First-principles data

## Sc6MoO12 (R-3)
DFT-r2SCAN results
formation enthalpy: -3.53 eV/atom

## GaPd6Te (P4/mmm)
DFT-r2SCAN results
formation enthalpy: -0.33 eV/atom

## Ti2TaMo (P4/mmm)
RPA@r2SCAN results
formation enthalpy: 0.07 eV/atom

## PdAuSb4 (P4/mmm)
PET-OMat-S (machine-learned potential) results
formation enthalpy: -0.10 eV/atom

## PtVMoTe6 (Cm)
r2SCAN+rVV10 results
formation enthalpy: -0.35 eV/atom

## In5SiS4 (I4/m)
DFT-HSE06 results
formation enthalpy: -0.36 eV/atom

## In2Pb3S3Te3 (R3m)
MS1 results
remark: doubtful: it includes the strain energy of another functional's geometry
formation enthalpy: -0.31 eV/atom

## Li2NaTaSe2S2 (Fmm2)
PET-MAD-S 1.6 (machine-learned potential) results
formation enthalpy: -1.28 eV/atom